Simulation summary

surface reaction Al(CH3)3Cl(ads) + RhCl2(ads) → Al(CH3)2Cl(ads) + Rh(CH3)Cl2(ads) on Rh(111) by harmonic transition-state theory on rev-vdW-DF2 (remark: this method missed its lab check on barriers; a pose with a barely broken bond is lower; only an estimate, as no saddle converged; further bonds break past the saddle) → log10 of the forward rate constant in s⁻¹ (200 °C, per site at unit coverages) 10.2, log10 of the forward rate constant in s⁻¹ (300 °C, per site at unit coverages) 10.5, log10 of the forward rate constant in s⁻¹ (400 °C, per site at unit coverages) 10.7
freestanding ZrO<sub>2</sub> membrane with (111) faces and 5 cation layers, derived from the polar oIII polymorph (Pca2_1), polar axis c, with 1 × (O replaced by 2 F) on each face per 46 Å² cell by r2SCAN+rVV10 (remark: not checked against measurements; it may have no barrier to the lower form; only metastable) → spacing between cation layers 1 and 2 (counted from the polarization's positive face) 2.933 Å, spacing between cation layers 2 and 3 (counted from the polarization's positive face) 2.997 Å, spacing between cation layers 3 and 4 (counted from the polarization's positive face) 2.999 Å, spacing between cation layers 4 and 5 (counted from the polarization's positive face) 3.008 Å
hydroxylated (101) face of α-cristobalite (SiO<sub>2</sub>) bearing 4.9 Q³ silanols per nm², etch step (*O)Si(OH)3 + HCOOH(g) → *OH + Si(OCHO)(OH)3(g) (HCOOH breaking the last Si-O back bond; once the site has reacted with 2 H2O), 1.63 nm² cell by HSE06-D3(BJ)//r2SCAN+rVV10 → lowest unoccupied level of the slab (after the step, with any gaseous product gone, relative to vacuum) -1.34 eV
hexagonal La2O3 (P-3m1), interstitial Ru, with the pure elements as reservoirs by HSE06 (remark: a lower state may be missing; an unsure finite-size correction; a hybrid suits this metal reservoir poorly; not checked against measurements) → formation energy with Fermi level at valence band top (charge +5) -6.01 eV
aniline/Pt(111) adsorption system with a clean substrate surface, coverage 0.94 per nm², intact by vdW-DF2 → shortest bond from adsorbate C to surface Pt 2.26 Å
gaseous SnCl(NMe2), name: chloro(dimethylamido)tin by binary-encounter-Bethe (BEB) theory on Hartree-Fock orbitals with an ωB97M-V threshold (remark: not checked against measurements) → electron-impact ionization rate coefficient (Maxwellian electrons, kT = 2 eV) 8.6e-16 m³/s, electron-impact ionization rate coefficient (Maxwellian electrons, kT = 3 eV) 5.3e-15 m³/s, electron-impact ionization rate coefficient (Maxwellian electrons, kT = 5 eV) 2.8e-14 m³/s, electron-impact ionization rate coefficient (Maxwellian electrons, kT = 10 eV) 1.2e-13 m³/s
one indium atom on free-standing monolayer 1H-MoS<sub>2</sub> with oxygen in place of one sulfur of the upper face, where it lands from above, in a periodic sheet of 81 atoms by HSE06+rVV10 on r2SCAN+rVV10 geometries (remark: the spin state depends on the k-mesh) → highest filled level relative to the vacuum (on the atom's side) -4.30 eV, lowest empty level relative to the vacuum (on the atom's side) -3.99 eV
fifth transition state in the aqueous cleavage of the Hf-O bond of Hf(OH)3-OZr(OH)3 (a cluster model of doped or mixed HfO2) by H3PO4, 3 further explicit waters, etchant at 1 mol/L, a path on which the metal first binds the new group; at this point: Hf-O breaks by B3LYP-D4/C-PCM → Hf-O distance (bond to the leaving group) 3.024 Å, magnitude of the imaginary frequency 78 cm-1
amorphous InGaZnO4, reaction In-O + H2O → In-OH + H-O of one molecule with one In-O bond, at one 2.09 Å bond picked as typical, with the attacked In bonded to 5 O, and the leaving O to 1 Ga, 1 Zn and 1 In at angles of 102° and 137° to the bond by rev-vdW-DF2 on r2SCAN+rVV10 geometries (remark: not checked against measurements; a learned potential made the glass; other bonds change too; the search is unsure in glasses with a metal) → energy of the molecule beside the bond before it reacts (relative to the free gas and the empty glass) -0.11 eV
Ruddlesden-Popper Sr2TiO4 with 2 La for Sr and 2 Al for Ti in 4 formula units, lowest arrangement found, stress-free, space group Pmma, the ideal Ruddlesden-Popper cell's axes a ≤ b, single domain at 0 K and fixed strain by LDA (remark: the same calculation in r2SCAN+rVV10 missed its lab check) → permittivity between fields of ±1 MV/cm (along b) 28.8, polarization induced by 1 MV/cm (along b) 2.46 μC/cm², energy density stored at 1 MV/cm (along b) 1.22 J/cm³
gas-phase reaction TeH(NEtMe) → TeH + NEtMe by a collision-limit estimate on CCSD(T)//PBE0-D3(BJ) (remark: not checked against measurements; spin-orbit coupling is treated only roughly) → log10 of an upper bound on the high-pressure rate constant in s⁻¹ (200 °C) -0.8, log10 of an upper bound on the high-pressure rate constant in s⁻¹ (300 °C) 2.4, log10 of an upper bound on the high-pressure rate constant in s⁻¹ (400 °C) 4.7
a-InGaZnO (In:Ga:Zn = 4:2:3), O atom (bonded to 2 In, 1 Ga and 1 Zn at 1.93 to 2.17 Å), defect-free, quenched sample 6 by r2SCAN with semicore states (remark: such values missed their lab check; a learned potential made the glass; the sign means little, as η is near 1) → quadrupole coupling C_Q of ¹⁷O 2.36 MHz
SiH<sub>3</sub>SiH<sub>2</sub>SiH<sub>2</sub> adsorbed on the Ti-precovered Si-terminated C54-TiSi<sub>2</sub>(111) surface (17.6 Ti/nm²), 1.36 nm² cell by rev-vdW-DF2 (remark: the program warned about an electronic state; an adsorbed state may be short-lived) → net Bader charge on the adsorbate -1.37 e, work function change on adsorption 0.11 eV, highest harmonic wavenumber of the adsorbate 2143 cm-1
Pbcn HfO<sub>2</sub>, clamped to the polar phase's (001) plane at +1% biaxial strain, in its own lowest orientation by LDA (remark: not checked against measurements) → energy relative to the polar Pca21 film 154.4 meV per formula unit
amorphous Ga-Zn mixed oxide with a molar Ga-to-Zn ratio of 1:2, O atom (neighbours Ga at 1.87 Å (which has 4 O), Zn at 1.95 Å (4 O), Zn at 2.01 Å (4 O), Zn at 2.05 Å (4 O)), defect-free, quenched sample 1 by r2SCAN ΔSCF (remark: not checked against measurements; a learned potential made the glass) → core-level O 1s binding-energy shift (relative to its element's mean in the defect-free film) 0.46 eV
pristine α-Al<sub>2</sub>O<sub>3</sub>(0001), ligand transfer O* + MoF6 → O-MoF5* + F*, which hands F to a top Al atom (originally bonded to 3 O), 1.37 nm² cell by rev-vdW-DF2//r2SCAN+rVV10 (remark: not checked against measurements) → activation barrier (from the adsorbed state) 0.00 eV, transition-state energy (relative to the separated reactants) -2.05 eV, overall barrier (largest rise from any state to a later one) 0.00 eV
H-transfer step from adsorbed CH<sub>3</sub>C(C)OH to the Ir(111) surface, CH<sub>3</sub>C(C)OH* → CH<sub>3</sub>C(C)O* + H* by rev-vdW-DF2 (remark: not checked against measurements) → reaction energy (each species adsorbed separately) 0.22 eV
bare Mo(110) surface, reaction NMe2* → MeN=CH2* + H* (ligand's decomposition on a metal; following HNMe2 → NMe2* + H), 1.12 nm² cell by transition-state theory on r2SCAN+rVV10 → log10 of the rate constant of crossing the barrier in s⁻¹ (100 °C) 6.6, log10 of the rate constant of crossing the barrier in s⁻¹ (200 °C) 7.9, log10 of the rate constant of crossing the barrier in s⁻¹ (300 °C) 8.8, log10 of the rate constant of crossing the barrier in s⁻¹ (400 °C) 9.4
(OH + H)/Si(100)-(2×1) (one pair per dimer, all OH on one side of the row), C atom (in C3H6O2; bonded to 2 H and 2 C) of reacted EtCOOH (inserted into a surface Si-Si bond), coverage 0.85 per nm² by PBEsol ΔSCF on r2SCAN+rVV10 geometries (remark: not checked against measurements; other products may be lower) → core-level C 1s binding-energy shift (relative to C bonded to 2 H and 2 C in gaseous EtCOOH) -1.94 eV
gaseous RuF(CO)4, name: tetracarbonylfluororuthenium by ωB97X-D3(BJ) → lowest Hirshfeld spin population on one carbonyl ligand 0.04, highest Hirshfeld spin population on one carbonyl ligand 0.10
AlMe2Cl adsorbed on bare θ-TaN(0001), ending in Ta, coverage 1.12 per nm², reacted: split into AlC2H4 (on Ta), 2 × H (on Ta) and Cl (on Ta), 1 Al-Cl and 2 C-H bonds opened by rev-vdW-DF2 (remark: the same calculation in r2SCAN+rVV10 missed its lab check; counts from the monomer, though the vapour can be largely dimers; the surface is metastable, as it has a lower form; other products may be lower) → reactive adsorption energy from the gas (negative if exothermic) -5.67 eV
the reaction C2H5* → CH3* + CH2* on Al-terminated Al3Ti(110) by RPBE//rev-vdW-DF2 → activation barrier from the adsorbed reactant 1.90 eV
transition state in the aqueous cleavage of the Sn-O bond of Sn(OH)3-OSn(OH)3 (a cluster model of SnO2) by OH⁻, 3 further explicit waters, etchant at 1 mol/L, hydrolysis; at this point: Sn-O breaks by B3LYP-D4/C-PCM → Sn-O distance (bond to the leaving group) 3.057 Å, magnitude of the imaginary frequency 83 cm-1
bare Cu(111) surface, inhibitor layer of acetone (bound by acetone → C3H5O* + ½ H2), 1.48 nm² cell by optB88-vdW//r2SCAN+rVV10 (remark: r2SCAN+rVV10 missed its lab check on layers' densities and losses; the full layer is unfavourable at 200 °C and 100 Pa) → reaction energy per added molecule (from 4 to 4.7 per nm²) 0.10 eV, reaction energy per added molecule (from 4.7 to 5.4 per nm²) 0.75 eV